* I-42d MgGeP2(001) on F-43m ZnSe(100): r2SCAN+rVV10 with dielectric-dependent hybrid r2SCAN band edges (remark: not checked against measurements) band offset VBM(MgGeP2) − VBM(ZnSe) 0.07 eV, band offset CBM(MgGeP2) − CBM(ZnSe) -0.41 eV
* P-4m2 HgCdTe2(001) [zincblende (100)] on F-43m AgI(100): hybrid DFT (HSE06) (remark: not checked against measurements) band offset VBM(HgCdTe2) − VBM(AgI) 0.24 eV, band offset CBM(HgCdTe2) − CBM(AgI) -1.58 eV
* monoclinic As2Te3(001)/orthorhombic SiS2(010) junction: r2SCAN+rVV10 with HSE06 band edges band offset VBM(As2Te3) − VBM(SiS2) 2.06 eV, band offset CBM(As2Te3) − CBM(SiS2) -1.15 eV
* 6H SiC(0001)B/orthorhombic MgB7(001) junction: r2SCAN+rVV10 with HSE06 band edges band offset VBM(SiC) − VBM(MgB7) -0.21 eV, band offset CBM(SiC) − CBM(MgB7) 0.55 eV
* spinel Co3O4(100)/PbFCl-type NdSF(001) junction: r2SCAN+rVV10 with HSE06 band edges (remark: 4f levels left out) band offset VBM(Co3O4) − VBM(NdSF) 0.14 eV, band offset CBM(Co3O4) − CBM(NdSF) 1.29 eV
* tetragonal AgInS2(110)/tetragonal AlGaAs2(112) [zincblende (110)] junction, fit 2: r2SCAN+rVV10 with dielectric-dependent hybrid r2SCAN band edges (remark: not checked against measurements) band offset VBM(AgInS2) − VBM(AlGaAs2) -0.79 eV, band offset CBM(AgInS2) − CBM(AlGaAs2) -0.89 eV
* tetragonal CaO2(001)/orthorhombic SrCaSn(100) junction: r2SCAN+rVV10 with HSE06 band edges band offset VBM(CaO2) − VBM(SrCaSn) -3.30 eV, band offset CBM(CaO2) − CBM(SrCaSn) 1.20 eV
* tetragonal Ga2AsP(001) [zincblende (100)]/tetragonal ZnGeAs2(100) junction, fit 3: hybrid DFT (HSE06) (remark: not checked against measurements) band offset VBM(Ga2AsP) − VBM(ZnGeAs2) -0.28 eV, band offset CBM(Ga2AsP) − CBM(ZnGeAs2) 0.44 eV
* tetragonal ZnSnP2(110)/cubic Ge(110) junction: r2SCAN+rVV10 with dielectric-dependent hybrid r2SCAN band edges (remark: not checked against measurements) band offset VBM(ZnSnP2) − VBM(Ge) -0.87 eV, band offset CBM(ZnSnP2) − CBM(Ge) 0.30 eV
* trigonal La2O2S(01-11)/mullite-type Bi2Al4O9(001) junction: r2SCAN+rVV10 with HSE06 band edges band offset VBM(La2O2S) − VBM(Bi2Al4O9) 0.47 eV, band offset CBM(La2O2S) − CBM(Bi2Al4O9) 0.70 eV
* I4mm BaSrTi2O6(110) [perovskite (100)] on P-43m Cu3TaS4(100): r2SCAN+rVV10 with HSE06 band edges band offset VBM(BaSrTi2O6) − VBM(Cu3TaS4) 0.22 eV, band offset CBM(BaSrTi2O6) − CBM(Cu3TaS4) 0.68 eV
* rhombohedral KPrS2(10-14)/half-Heusler TaRuSb(100) junction: r2SCAN+rVV10 with HSE06 band edges (remark: 4f levels left out) band offset VBM(KPrS2) − VBM(TaRuSb) -2.13 eV, band offset CBM(KPrS2) − CBM(TaRuSb) -0.30 eV
* h-YInO3(10-10)/cubic SrSe(100) junction: r2SCAN+rVV10 with HSE06 band edges band offset VBM(YInO3) − VBM(SrSe) -1.65 eV, band offset CBM(YInO3) − CBM(SrSe) -1.02 eV
* orthorhombic P(010)/tetragonal TeO2(101) junction: r2SCAN+rVV10 with HSE06 band edges band offset VBM(P) − VBM(TeO2) 2.54 eV, band offset CBM(P) − CBM(TeO2) -1.20 eV
* rhombohedral InF3(0001)/orthorhombic YAlO3(110) junction: r2SCAN+rVV10 with HSE06 band edges band offset VBM(InF3) − VBM(YAlO3) -2.54 eV, band offset CBM(InF3) − CBM(YAlO3) -3.46 eV
* triclinic HfZrO4(101) [baddeleyite (-101)]/tetragonal Ag4SiO4(111) junction: r2SCAN+rVV10 with HSE06 band edges band offset VBM(HfZrO4) − VBM(Ag4SiO4) -1.87 eV, band offset CBM(HfZrO4) − CBM(Ag4SiO4) 1.70 eV